Computed values

r2SCAN+rVV10 gives TaSe2 (space group R-3m) an interband ε2 (0.5 eV) of 11, an interband ε2 (0.75 eV) of 13, an interband ε2 (1 eV) of 14, an interband ε2 (1.25 eV) of 14, an interband ε2 (1.5 eV) of 9.2 and an interband ε2 (2 eV) of 3.7. r2SCAN predicts that AgAu2Sn6 (space group C2/m) has an interband ε2 (3 eV) of 12 and an interband ε2 (5 eV) of 4.5.